Computed values

At the GGA-PBEsol level, the (110) face of CrPt5 (space group P4/mmm) (7.7 Å film) (remark: doubtful) shows a D(E) averaged from about 0.2 eV below to about 0.2 eV above EF of 1.254 states/eV per atom, a near-EF spin polarization of -1.38 % and a maximum local spin moment of 2.717 μB. At the r²SCAN+D3(BJ) level, P incorporated on the S sublattice (site 1 of 2) in ordered Hf0.75Zr0.25S0.5Se1.5 (space group P3m1) (1 in 8) shows a cell parameter a of 3.732 Å, a lattice constant c of 24.27 Å, an average nearest-neighbor distance at the 3-coordinate dopant site of 2.547 Å and a change in cell volume per atom of -0.856 %. At the HSEsol level, a neutral missing Si atom (next to 4 Mo, 1 Nb and 5 Si) in NbMo2Si6 (space group C222) (36-atom cell) shows a D(E) averaged from about 0.4 eV below to about 0.4 eV above EF of 0.278 states/eV per atom. According to r²SCAN, the (100) surface of SrRuRhSi2 (space group I-4m2) (4.2 Å film) has a work function φ of 3.77 eV. According to r²SCAN, P substituting for O (site 3 of 4) in Li6Nb2O7 (space group P-1) (3.57% P) has a theoretical largest energy gap near the Fermi level of 1.024 eV and a theoretical E_LUMO − E_HOMO of 0.000 eV. At the PBEsol+DMFT level, the (010) face of Pt3Ni4 (space group Immm) (5.4 Å film) shows a largest local d moment surviving at long times in the paramagnet of 0.909 μB and a maximum short-time (τ = 0) d-shell moment of 1.087 μB. At the HSE level, Pd incorporated on the Ag sublattice (next to 8 Ag and 4 Ga) in Ag6GaSn (space group P4/mmm) (1 in 24) (remark: doubtful: it includes the strain energy of another functional's geometry) shows a substitutional energy of -0.87 eV. At the HSE level, Ti5NbNi6Ag3 (space group Cm) (close pair) (remark: doubtful: it includes the strain energy of another functional's geometry) shows a pair binding energy (negative = bound) of 0.039 eV. According to PBEsol+D3(BJ), the (001) face of Na5InO4 (space group Pmmn) (10.9 Å film) has an electron affinity (EA) of 2.89 eV. At the GGA-PBEsol level, the (001) face of BaRhIn2 (space group Cmcm) (12.0 Å film) shows a work function φ of 3.70 eV. At the HSE level, a neutral missing O atom (3-fold site) in a sheet of AgSeO3 (20-atom cell) (remark: doubtful) shows a work function φ of 6.36 eV. At the SevenNet-0 (machine-learned potential) level, Pt2Co5Rh3Ni6 (space group C2) shows an E_form of 0.03 eV per atom.